First-principles data

[rev-vdW-DF2] adsorbed SiH₂Cl₂ on the Ru/Si-terminated (110) surface of CsCl-type RuSi (remark: some starts fell apart, so it may be short-lived): zero-point energy change on adsorption = -0.05 eV, net Bader charge on the adsorbate = -0.02 e, work function change on adsorption (one adsorbate per 0.97 nm²) = 0.17 eV, highest harmonic wavenumber of the adsorbate = 1759 cm-1